Relaxed structures from a DFT study of these cases:
- C on Si's site with added H near the interface of SiO2 on Si(001) (model 3)
- C on Si's site near the interface of SiO2 on Si(001) (model 3)

They can include metastable forms and reference structures, such as a clean host or a free molecule. Learned potentials proposed many of the starting structures, and made any amorphous part.

A periodic cell (CH6O69Si132, charge -2), relaxed in r2SCAN:
208
Lattice="10.8886 0 0 0 10.8886 0 0.5359 0.1607 30.0152" pbc="T T T"
O 2.818 8.194 0.171
O 8.324 2.703 0.27
Si 4.428 4.107 0.678
Si 1.671 7.101 0.658
Si 3.937 9.312 0.675
Si 1.313 1.297 0.765
Si 7.259 1.564 0.829
Si 7.478 7.385 0.832
Si 9.162 9.106 0.805
Si 9.436 3.767 0.885
Si 2.836 5.408 1.884
Si 2.841 0.029 2.02
Si 8.341 5.515 2.025
Si 0.106 8.209 2.023
Si 5.586 8.214 1.985
Si 5.694 2.777 2.112
Si 8.309 10.845 2.147
Si 0.042 2.6 2.218
Si 4.231 6.766 3.31
Si 4.238 1.39 3.379
Si 1.5 4.076 3.354
Si 9.729 6.792 3.433
Si 1.469 9.566 3.408
Si 6.998 4.169 3.469
Si 6.849 9.567 3.458
Si 9.632 1.265 3.579
Si 2.864 2.743 4.73
Si 2.868 8.15 4.683
Si 8.288 8.17 4.724
Si 5.542 0.045 4.806
Si 8.304 2.737 4.816
Si 0.18 5.424 4.771
Si 5.56 5.482 4.776
Si 0.151 10.847 4.867
Si 1.514 1.385 6.137
Si 4.204 4.103 6.127
Si 1.531 6.808 6.108
Si 6.938 6.842 6.134
Si 4.188 9.522 6.109
Si 6.925 1.388 6.166
Si 9.703 4.073 6.151
Si 9.631 9.491 6.157
Si 0.164 2.724 7.52
Si 5.567 2.754 7.485
Si 8.309 5.444 7.455
Si 2.857 5.46 7.503
Si 11.021 8.137 7.463
Si 5.57 8.205 7.489
Si 2.852 10.892 7.471
Si 8.291 10.887 7.504
Si 4.211 1.383 8.821
Si 6.954 4.097 8.835
Si 9.669 6.782 8.831
Si 1.476 9.526 8.813
Si 9.659 1.366 8.863
Si 1.514 4.088 8.898
Si 4.223 6.832 8.858
Si 6.92 9.55 8.897
Si 5.556 0.092 10.215
Si 2.924 2.737 10.229
Si 8.292 2.736 10.206
Si 10.985 5.424 10.219
Si 5.607 5.465 10.182
Si 8.292 8.111 10.178
Si 2.837 8.201 10.184
Si 11.025 10.873 10.183
Si 1.525 1.359 11.516
Si 1.496 6.785 11.523
Si 9.631 9.494 11.499
Si 4.186 9.608 11.531
Si 6.88 1.474 11.62
Si 4.33 4.101 11.602
Si 9.603 4.092 11.621
Si 6.966 6.75 11.608
Si 11.05 2.707 12.831
Si 10.938 8.08 12.827
Si 5.573 8.219 12.787
Si 8.226 10.851 12.789
Si 2.878 0.081 12.938
Si 2.924 5.472 12.854
Si 5.754 2.964 13.144
Si 8.144 5.285 13.096
Si 9.55 1.372 14.048
Si 1.435 9.46 14.101
Si 1.567 4.071 14.167
Si 4.338 6.846 14.18
Si 6.876 9.531 14.223
C 6.988 4.145 14.269
Si 9.609 6.759 14.317
Si 4.243 1.494 14.387
Si 8.168 2.859 15.26
Si 10.857 10.775 15.319
Si 5.914 5.5 15.37
Si 2.85 8.181 15.448
Si 11.117 5.407 15.536
Si 8.229 8.191 15.624
Si 5.571 10.912 15.645
Si 2.986 3.002 15.749
O 1.025 0.872 16.113
Si 9.96 3.678 16.593
Si 4.283 4.623 16.74
Si 7.252 1.243 16.785
Si 1.836 6.58 16.808
Si 9.379 9.792 16.827
Si 4.014 9.612 16.857
Si 6.881 7.001 17.136
Si 0.686 2.059 17.158
O 2.177 2.719 17.211
O 8.387 0.15 17.297
O 3.142 5.694 17.296
H 3.111 10.519 17.625
H 9.573 4.071 17.962
O 6.776 2.042 18.142
O 5.055 4.078 18.079
O 1.089 7.21 18.129
O 9.992 9.039 18.176
Si 5.38 8.444 18.308
O 11.091 1.334 18.529
Si 6.321 3.429 18.829
O 9.56 6.471 18.908
Si 10.627 7.702 18.86
O 7.575 4.455 18.962
Si 7.985 6.039 19.084
O 6.032 9.711 19.195
O 4.763 7.456 19.492
Si 10.864 1.255 20.11
O 5.806 3.107 20.317
O 11.072 8.128 20.366
O 9.284 1.169 20.512
Si 5.661 10.339 20.646
O 4.688 0.745 20.671
O 0.622 2.582 20.74
O 7.729 6.356 20.694
O 0.668 10.778 20.673
O 3.235 2.881 21.01
Si 4.559 7.628 21.088
Si 4.719 2.289 21.169
Si 10.935 9.423 21.315
O 1.6 4.922 21.416
O 7.023 10.829 21.351
O 3.038 7.223 21.462
O 4.896 9.169 21.483
Si 8.578 0.198 21.608
Si 1.78 3.302 21.588
O 9.351 9.665 21.585
O 5.518 6.665 21.962
Si 7.022 6.105 22.133
Si 2.329 6.05 22.315
O 6.983 4.538 22.588
O 5.238 2.471 22.703
O 0.788 9.159 22.723
O 8.745 0.865 23.065
O 1.552 2.802 23.107
O 3.466 5.234 23.131
O 1.332 6.693 23.407
O 7.72 6.93 23.352
Si 6.212 3.465 23.54
H 2.007 3.231 23.838
Si 0.663 8.075 23.912
O 10.016 7.77 24.234
O 7.231 2.542 24.39
Si 8.102 1.183 24.502
O 5.339 4.298 24.625
Si 3.94 5.093 24.658
Si 8.588 7.213 24.69
O 7.182 10.804 24.969
O 1.372 8.64 25.233
O 4.105 6.548 25.328
O 2.764 4.208 25.35
O 9.337 1.446 25.512
O 8.763 5.821 25.518
O 7.946 8.353 25.659
O 5.434 8.828 25.77
H 2.849 10.58 25.891
Si 6.886 9.548 25.962
O 0.776 2.688 26.188
Si 4.545 7.638 26.447
Si 2.135 9.418 26.431
Si 10.166 2.231 26.655
Si 2.054 3.563 26.656
O 9.363 3.609 26.983
Si 8.992 5.194 27
O 3.216 8.35 27.043
O 3.145 2.609 27.366
O 5.317 4.139 27.431
O 1.064 9.933 27.53
O 6.946 10.161 27.466
O 1.645 4.771 27.635
O 5.392 6.818 27.565
O 10.21 6.02 27.704
O 5.398 1.427 27.759
O 7.615 5.377 27.817
O 10.347 1.173 27.872
Si 4.601 2.805 28.045
Si 6.036 5.434 28.129
Si 6.165 0.215 28.541
Si 0.586 5.52 28.607
Si 11.044 10.768 28.59
O 9.952 9.762 29.239
O 1.383 6.718 29.335
O 5.098 10.179 29.332
H 7.724 7.293 29.414
O 7.216 0.922 29.53
O 4.464 3.102 29.626
O 10.893 4.44 29.642
O 5.795 5.338 29.729
O 1.05 0.377 29.828
H 2.395 2.452 29.851

A periodic cell (CH6O69Si132, charge -1, net moment 1 μB), relaxed in r2SCAN:
208
Lattice="10.8886 0 0 0 10.8886 0 0.5359 0.1607 30.0152" pbc="T T T"
O 2.814 8.191 0.171
O 8.318 2.703 0.267
Si 1.664 7.097 0.639
Si 1.299 1.289 0.745
Si 4.42 4.105 0.658
Si 3.933 9.312 0.659
Si 7.252 1.56 0.809
Si 7.465 7.379 0.81
Si 9.154 9.103 0.784
Si 9.431 3.771 0.865
Si 2.831 5.407 1.874
Si 2.833 0.032 2.007
Si 8.33 5.516 2.012
Si 0.101 8.205 2.009
Si 5.581 8.211 1.976
Si 5.685 2.773 2.096
Si 8.306 10.845 2.133
Si 0.04 2.607 2.204
Si 1.493 4.082 3.346
Si 4.225 6.764 3.299
Si 4.23 1.389 3.367
Si 9.72 6.791 3.419
Si 1.461 9.568 3.393
Si 6.844 9.568 3.445
Si 6.987 4.166 3.454
Si 9.631 1.267 3.562
Si 2.858 2.744 4.727
Si 2.86 8.153 4.678
Si 8.282 8.171 4.725
Si 5.538 0.046 4.801
Si 8.3 2.737 4.81
Si 0.172 5.429 4.768
Si 5.555 5.479 4.771
Si 0.147 10.851 4.86
Si 1.508 1.386 6.133
Si 4.199 4.104 6.123
Si 9.696 4.078 6.145
Si 1.522 6.813 6.105
Si 6.931 6.84 6.129
Si 4.182 9.525 6.104
Si 6.919 1.389 6.16
Si 9.627 9.497 6.153
Si 0.157 2.726 7.519
Si 5.562 2.755 7.487
Si 8.302 5.447 7.458
Si 2.85 5.462 7.503
Si 11.015 8.143 7.467
Si 5.564 8.207 7.489
Si 2.846 10.895 7.473
Si 8.285 10.89 7.506
Si 4.205 1.385 8.823
Si 6.946 4.101 8.839
Si 9.663 6.786 8.832
Si 1.47 9.532 8.817
Si 9.653 1.369 8.865
Si 1.506 4.091 8.896
Si 4.216 6.835 8.858
Si 6.912 9.554 8.896
Si 5.55 0.093 10.22
Si 2.916 2.74 10.234
Si 8.286 2.739 10.214
Si 10.979 5.428 10.223
Si 5.599 5.469 10.19
Si 8.285 8.117 10.184
Si 2.832 8.204 10.191
Si 11.02 10.879 10.193
Si 1.519 1.364 11.526
Si 1.488 6.788 11.528
Si 9.624 9.499 11.506
Si 4.183 9.609 11.538
Si 6.877 1.474 11.627
Si 4.32 4.106 11.609
Si 9.6 4.095 11.628
Si 6.958 6.756 11.613
Si 11.046 2.712 12.846
Si 10.931 8.081 12.837
Si 5.571 8.225 12.8
Si 8.219 10.854 12.802
Si 2.876 0.085 12.95
Si 2.913 5.473 12.867
Si 8.138 5.289 13.109
Si 5.747 2.971 13.158
Si 9.541 1.38 14.059
Si 1.433 9.46 14.108
Si 1.558 4.076 14.184
Si 4.334 6.844 14.184
Si 6.873 9.535 14.237
C 6.979 4.154 14.281
Si 9.603 6.762 14.332
Si 4.24 1.497 14.402
Si 8.158 2.867 15.287
Si 10.856 10.78 15.334
Si 5.904 5.496 15.394
Si 2.846 8.178 15.461
Si 11.108 5.407 15.556
Si 8.228 8.197 15.638
Si 5.563 10.911 15.659
Si 2.977 2.999 15.765
O 1.031 0.882 16.107
Si 9.957 3.677 16.616
Si 7.239 1.242 16.806
Si 4.273 4.615 16.762
Si 1.829 6.581 16.825
Si 9.379 9.796 16.846
Si 4.006 9.612 16.87
Si 6.883 6.999 17.145
Si 0.683 2.052 17.172
O 2.171 2.721 17.227
O 8.383 0.154 17.302
O 3.139 5.698 17.303
H 3.098 10.521 17.628
H 9.576 4.066 17.986
O 5.049 4.076 18.096
O 1.084 7.217 18.138
O 6.763 2.038 18.157
O 9.987 9.04 18.188
Si 5.373 8.443 18.318
O 11.081 1.306 18.524
Si 6.315 3.428 18.848
O 9.556 6.471 18.909
Si 10.623 7.704 18.877
O 7.573 4.452 18.958
Si 7.984 6.033 19.094
O 6.03 9.711 19.193
O 4.762 7.45 19.492
Si 10.863 1.248 20.113
O 5.804 3.112 20.334
O 11.067 8.127 20.38
O 9.283 1.166 20.512
Si 5.659 10.34 20.648
O 4.689 0.747 20.667
O 0.626 2.585 20.712
O 7.723 6.351 20.695
O 0.669 10.776 20.68
O 3.232 2.88 21.016
Si 4.554 7.626 21.091
Si 4.715 2.287 21.18
Si 10.935 9.424 21.329
O 7.023 10.827 21.347
O 1.595 4.924 21.403
O 3.031 7.224 21.457
O 4.892 9.168 21.478
Si 8.576 0.198 21.612
Si 1.772 3.304 21.578
O 9.351 9.667 21.594
O 5.513 6.663 21.961
Si 7.014 6.1 22.137
Si 2.324 6.048 22.308
O 6.976 4.534 22.59
O 5.235 2.462 22.712
O 0.788 9.158 22.735
O 8.738 0.872 23.065
O 1.523 2.806 23.094
O 3.462 5.23 23.12
O 7.715 6.929 23.349
O 1.331 6.688 23.405
Si 6.207 3.462 23.546
H 1.984 3.226 23.827
Si 0.661 8.066 23.917
O 10.014 7.758 24.235
O 7.226 2.544 24.401
Si 8.092 1.181 24.503
O 5.332 4.3 24.626
Si 3.93 5.09 24.649
Si 8.584 7.207 24.686
O 7.171 10.8 24.96
O 1.363 8.626 25.244
O 2.753 4.201 25.336
O 4.088 6.542 25.326
O 9.325 1.432 25.522
O 8.75 5.812 25.513
O 7.942 8.348 25.655
O 5.429 8.82 25.759
Si 6.88 9.54 25.949
H 2.841 10.575 25.884
O 0.769 2.679 26.18
Si 4.539 7.634 26.437
Si 2.133 9.413 26.43
Si 2.047 3.555 26.64
Si 10.16 2.225 26.651
O 9.361 3.604 26.985
Si 8.985 5.187 26.992
O 3.218 8.351 27.047
O 3.137 2.604 27.356
O 5.313 4.134 27.427
O 1.071 9.932 27.538
O 6.94 10.153 27.456
O 1.641 4.764 27.623
O 5.39 6.815 27.556
O 10.202 6.019 27.696
O 5.392 1.424 27.753
O 7.613 5.371 27.821
O 10.347 1.175 27.877
Si 4.592 2.802 28.032
Si 6.032 5.431 28.116
Si 6.161 0.21 28.523
Si 0.583 5.517 28.586
Si 11.035 10.76 28.582
O 9.936 9.749 29.221
O 1.378 6.716 29.32
O 5.096 10.177 29.324
H 7.716 7.294 29.391
O 7.214 0.912 29.519
O 4.449 3.098 29.617
O 10.893 4.442 29.633
O 5.787 5.338 29.72
H 2.375 2.425 29.807
O 1.014 0.353 29.851

A periodic cell (CH6O69Si132), relaxed in r2SCAN:
208
Lattice="10.8886 0 0 0 10.8886 0 0.5359 0.1607 30.0152" pbc="T T T"
O 2.848 8.213 0.145
O 8.355 2.726 0.241
Si 4.451 4.117 0.626
Si 1.693 7.12 0.596
Si 3.966 9.333 0.632
Si 1.333 1.301 0.702
Si 7.292 1.577 0.768
Si 9.464 3.797 0.836
Si 7.5 7.398 0.779
Si 9.192 9.117 0.761
Si 2.867 5.431 1.831
Si 5.622 8.235 1.945
Si 2.875 0.06 1.975
Si 8.368 5.541 1.985
Si 0.146 8.231 1.979
Si 5.731 2.796 2.059
Si 8.353 10.872 2.1
Si 0.089 2.636 2.164
Si 4.282 1.416 3.328
Si 1.541 4.113 3.307
Si 4.266 6.786 3.259
Si 7.032 4.187 3.42
Si 9.767 6.817 3.383
Si 1.508 9.597 3.36
Si 6.892 9.595 3.408
Si 9.683 1.296 3.524
Si 2.913 8.185 4.644
Si 2.923 2.785 4.685
Si 0.227 5.465 4.732
Si 5.605 5.507 4.732
Si 8.337 8.205 4.691
Si 5.595 0.079 4.764
Si 8.358 2.768 4.777
Si 0.205 10.89 4.83
Si 1.581 1.433 6.085
Si 6.979 1.418 6.124
Si 4.263 4.136 6.097
Si 9.757 4.115 6.106
Si 1.576 6.848 6.072
Si 6.985 6.869 6.082
Si 9.688 9.532 6.117
Si 4.243 9.559 6.064
Si 2.92 0.06 7.43
Si 8.365 5.491 7.416
Si 0.193 8.187 7.441
Si 5.632 8.244 7.448
Si 8.353 0.04 7.476
Si 0.239 2.776 7.475
Si 5.639 2.791 7.463
Si 2.913 5.505 7.472
Si 4.285 1.417 8.798
Si 9.752 1.407 8.807
Si 7.034 4.14 8.807
Si 9.717 6.83 8.795
Si 4.279 6.886 8.817
Si 1.542 9.599 8.769
Si 1.574 4.14 8.871
Si 6.985 9.581 8.858
Si 5.668 5.512 10.136
Si 2.909 8.293 10.147
Si 5.641 0.115 10.196
Si 2.983 2.772 10.203
Si 8.429 2.791 10.167
Si 11.047 5.498 10.197
Si 8.359 8.163 10.174
Si 0.206 10.927 10.17
Si 1.595 1.398 11.517
Si 7.051 1.478 11.534
Si 4.387 4.154 11.546
Si 1.52 6.931 11.464
Si 9.708 9.551 11.498
Si 4.263 9.657 11.542
Si 9.724 4.141 11.626
Si 7.012 6.791 11.573
Si 2.957 5.602 12.719
Si 5.644 8.252 12.802
Si 8.348 10.905 12.834
Si 0.304 2.772 12.886
Si 11.006 8.188 12.89
Si 2.943 0.133 12.97
Si 5.906 2.963 12.991
Si 8.199 5.319 13.062
Si 9.686 1.433 14.118
Si 1.748 4.225 14.132
Si 4.362 6.843 14.127
C 7.049 4.127 14.165
Si 1.523 9.535 14.249
Si 6.958 9.557 14.218
Si 4.439 1.566 14.269
Si 9.626 6.81 14.304
Si 5.685 5.169 15.229
Si 8.208 2.9 15.281
Si 3.729 3.541 15.339
Si 11.131 5.432 15.485
Si 2.91 8.101 15.546
Si 5.595 10.915 15.594
Si 11.02 10.949 15.554
Si 8.217 8.181 15.675
O 1.166 1.143 16.299
Si 9.976 3.769 16.637
Si 7.18 1.298 16.754
Si 1.683 6.585 16.901
Si 4.045 9.649 16.862
Si 9.348 9.879 16.93
Si 6.724 6.889 17.081
O 8.328 0.24 17.291
Si 0.712 2.233 17.431
Si 3.235 3.975 17.528
H 3.093 10.573 17.539
O 2.702 5.52 17.629
H 9.503 4.3 17.928
O 6.527 2.087 18.025
O 2.035 2.982 18.051
O 0.855 7.383 18.052
Si 5.332 8.429 18.337
O 9.78 9.13 18.334
O 4.63 3.935 18.366
O 10.901 1.324 18.578
Si 6.069 3.376 18.882
O 7.287 4.451 18.886
O 9.376 6.497 18.853
Si 10.426 7.741 18.908
Si 7.815 6.002 19.061
O 6.028 9.63 19.266
O 4.657 7.42 19.457
Si 10.754 1.176 20.173
O 5.792 2.938 20.395
O 10.92 8.046 20.418
O 9.176 1.08 20.558
O 7.641 6.278 20.676
Si 5.611 10.237 20.728
O 0.575 10.683 20.663
O 4.626 0.632 20.75
O 0.557 2.467 20.821
O 3.191 2.779 21.067
Si 4.462 7.533 21.07
Si 4.668 2.173 21.262
O 1.538 4.811 21.436
O 2.939 7.122 21.415
Si 10.862 9.352 21.371
O 4.818 9.055 21.509
O 6.953 10.719 21.469
Si 1.728 3.196 21.644
Si 8.507 0.132 21.695
O 9.297 9.611 21.709
O 5.426 6.547 21.905
Si 6.937 6.025 22.122
Si 2.262 5.96 22.312
O 6.93 4.46 22.573
O 0.789 9.086 22.733
O 5.192 2.388 22.785
O 8.71 0.875 23.103
O 3.431 5.181 23.113
O 1.52 2.72 23.171
O 7.614 6.873 23.334
O 1.285 6.61 23.417
Si 6.176 3.418 23.574
H 1.99 3.161 23.886
Si 0.61 7.993 23.911
O 9.943 7.708 24.141
Si 8.078 1.179 24.546
O 7.206 2.537 24.451
O 5.318 4.297 24.63
Si 3.914 5.08 24.64
Si 8.527 7.167 24.643
O 7.16 10.791 24.977
O 2.747 4.19 25.337
O 4.073 6.543 25.293
O 1.259 8.534 25.274
O 8.733 5.784 25.481
O 9.318 1.428 25.554
O 7.912 8.314 25.623
H 2.781 10.503 25.741
O 5.408 8.826 25.754
Si 6.87 9.518 25.943
O 0.77 2.683 26.207
Si 4.518 7.632 26.411
Si 2.091 9.377 26.378
Si 2.058 3.552 26.65
Si 10.159 2.233 26.669
O 9.357 3.611 26.997
Si 8.99 5.195 26.969
O 3.19 8.341 27.014
O 3.159 2.603 27.353
O 5.338 4.137 27.41
O 5.373 6.816 27.532
O 1.085 9.964 27.507
O 6.96 10.124 27.454
O 1.678 4.776 27.625
O 10.224 6.029 27.648
O 5.432 1.432 27.724
O 7.627 5.408 27.807
O 10.352 1.194 27.905
Si 4.622 2.802 28.01
Si 6.043 5.446 28.087
Si 6.195 0.216 28.495
Si 0.602 5.547 28.55
Si 11.056 10.771 28.567
O 9.964 9.746 29.198
O 1.389 6.755 29.286
O 5.119 10.207 29.307
H 7.76 7.313 29.36
O 7.254 0.921 29.488
O 4.487 3.095 29.601
O 10.916 4.484 29.611
H 2.397 2.422 29.746
O 5.806 5.358 29.695
O 1.037 0.344 29.847

A periodic cell (CH6O69Si132), relaxed in r2SCAN:
208
Lattice="10.8886 0 0 0 10.8886 0 0.5359 0.1607 30.0152" pbc="T T T"
O 2.815 8.194 0.165
O 8.319 2.706 0.26
Si 4.417 4.106 0.642
Si 1.663 7.098 0.621
Si 3.935 9.315 0.642
Si 1.295 1.288 0.727
Si 7.252 1.56 0.791
Si 9.433 3.775 0.849
Si 7.461 7.379 0.79
Si 9.152 9.102 0.765
Si 2.83 5.409 1.859
Si 2.833 0.035 1.99
Si 8.326 5.518 1.995
Si 0.1 8.206 1.992
Si 5.582 8.212 1.96
Si 5.683 2.773 2.08
Si 8.306 10.846 2.117
Si 0.044 2.613 2.19
Si 1.493 4.087 3.333
Si 4.225 6.765 3.283
Si 4.23 1.39 3.351
Si 6.986 4.166 3.436
Si 9.718 6.793 3.402
Si 1.461 9.57 3.374
Si 6.844 9.569 3.429
Si 9.633 1.27 3.543
Si 2.858 2.746 4.714
Si 2.859 8.156 4.664
Si 8.281 8.172 4.715
Si 5.538 0.046 4.787
Si 8.301 2.737 4.797
Si 0.17 5.434 4.756
Si 5.555 5.479 4.756
Si 0.148 10.853 4.845
Si 1.508 1.386 6.119
Si 6.918 1.389 6.146
Si 4.201 4.103 6.11
Si 9.695 4.081 6.132
Si 1.521 6.817 6.092
Si 6.93 6.838 6.115
Si 4.182 9.527 6.09
Si 9.629 9.5 6.138
Si 0.157 2.727 7.509
Si 5.564 2.756 7.48
Si 8.3 5.449 7.451
Si 2.85 5.465 7.492
Si 11.017 8.147 7.46
Si 5.564 8.207 7.479
Si 2.846 10.897 7.465
Si 8.286 10.892 7.497
Si 4.205 1.386 8.816
Si 6.944 4.104 8.835
Si 4.217 6.835 8.849
Si 9.663 6.789 8.822
Si 1.471 9.536 8.812
Si 9.655 1.369 8.857
Si 1.506 4.093 8.884
Si 6.913 9.556 8.883
Si 5.552 0.091 10.218
Si 2.913 2.742 10.232
Si 8.288 2.741 10.216
Si 10.981 5.432 10.219
Si 5.597 5.471 10.192
Si 8.286 8.122 10.182
Si 2.832 8.205 10.191
Si 11.021 10.883 10.195
Si 1.52 1.367 11.531
Si 1.486 6.791 11.527
Si 9.624 9.502 11.507
Si 4.187 9.608 11.539
Si 6.881 1.47 11.628
Si 4.314 4.11 11.611
Si 9.606 4.097 11.626
Si 6.958 6.762 11.611
Si 10.931 8.08 12.845
Si 5.576 8.229 12.813
Si 8.217 10.855 12.815
Si 11.049 2.719 12.86
Si 2.906 5.472 12.878
Si 2.881 0.089 12.958
Si 8.142 5.292 13.118
Si 5.745 2.976 13.169
Si 9.537 1.389 14.067
Si 1.437 9.461 14.112
Si 1.555 4.08 14.204
Si 4.337 6.839 14.185
C 6.977 4.162 14.296
Si 9.605 6.765 14.346
Si 6.875 9.538 14.253
Si 4.243 1.499 14.417
Si 8.152 2.876 15.324
Si 5.903 5.491 15.426
Si 10.861 10.787 15.355
Si 2.849 8.174 15.481
Si 11.104 5.409 15.578
Si 8.231 8.2 15.653
Si 5.56 10.909 15.677
Si 2.976 2.998 15.783
O 1.042 0.892 16.109
Si 9.961 3.679 16.645
Si 7.228 1.239 16.833
Si 4.269 4.604 16.789
Si 1.827 6.58 16.846
Si 4.003 9.612 16.89
Si 9.383 9.798 16.868
Si 0.688 2.047 17.193
O 2.171 2.723 17.244
Si 6.89 6.998 17.159
O 8.387 0.16 17.305
O 3.144 5.701 17.31
H 3.088 10.522 17.636
H 9.59 4.064 18.018
O 5.046 4.067 18.114
O 6.756 2.032 18.18
O 1.085 7.221 18.153
O 9.989 9.038 18.201
Si 5.371 8.442 18.336
O 11.08 1.285 18.527
Si 6.314 3.424 18.874
O 9.557 6.469 18.911
Si 10.623 7.703 18.899
O 7.573 4.449 18.954
Si 7.989 6.027 19.112
O 6.031 9.71 19.196
O 4.762 7.443 19.497
Si 10.865 1.239 20.122
O 5.807 3.115 20.357
O 11.065 8.124 20.396
O 9.284 1.157 20.51
O 4.696 0.748 20.671
O 0.63 2.584 20.699
O 7.721 6.344 20.703
Si 5.66 10.338 20.659
O 0.675 10.77 20.689
O 3.232 2.876 21.019
Si 4.549 7.622 21.1
Si 4.713 2.285 21.198
O 1.593 4.919 21.405
Si 10.941 9.424 21.35
O 7.028 10.815 21.352
O 3.026 7.218 21.455
O 4.887 9.165 21.477
Si 8.579 0.197 21.621
Si 1.77 3.3 21.579
O 9.358 9.668 21.614
O 5.512 6.66 21.963
Si 7.011 6.095 22.149
Si 2.323 6.042 22.312
O 6.973 4.529 22.597
O 5.231 2.458 22.729
O 0.801 9.154 22.749
O 8.738 0.888 23.064
O 1.514 2.792 23.09
O 3.467 5.227 23.117
O 1.333 6.681 23.412
O 7.712 6.93 23.351
Si 6.205 3.461 23.56
H 1.969 3.209 23.828
Si 0.663 8.058 23.927
O 10.013 7.753 24.229
O 7.224 2.544 24.414
Si 8.092 1.182 24.506
O 5.333 4.305 24.635
Si 3.928 5.091 24.648
Si 8.585 7.204 24.687
O 7.176 10.795 24.951
O 2.75 4.197 25.327
O 4.079 6.543 25.328
O 1.356 8.611 25.261
O 9.325 1.428 25.525
O 8.749 5.807 25.509
O 7.946 8.344 25.658
O 5.431 8.818 25.747
Si 6.882 9.537 25.939
H 2.835 10.574 25.861
O 0.766 2.679 26.177
Si 4.54 7.638 26.431
Si 2.136 9.415 26.427
Si 10.159 2.225 26.649
Si 2.045 3.554 26.631
O 9.36 3.602 26.989
Si 8.983 5.185 26.987
O 3.227 8.362 27.049
O 3.135 2.603 27.35
O 5.308 4.139 27.423
O 6.939 10.152 27.447
O 1.084 9.941 27.544
O 1.644 4.765 27.615
O 5.392 6.821 27.553
O 5.395 1.43 27.744
O 10.199 6.02 27.692
O 7.613 5.371 27.821
O 10.349 1.179 27.881
Si 4.589 2.804 28.021
Si 6.032 5.435 28.106
Si 6.162 0.213 28.506
Si 0.584 5.52 28.571
Si 11.032 10.761 28.576
O 9.93 9.743 29.205
O 1.377 6.721 29.308
O 5.095 10.184 29.314
H 7.713 7.297 29.372
O 7.217 0.91 29.507
O 4.444 3.096 29.61
O 10.903 4.448 29.629
O 5.785 5.342 29.714
H 2.365 2.411 29.775
O 0.991 0.342 29.867
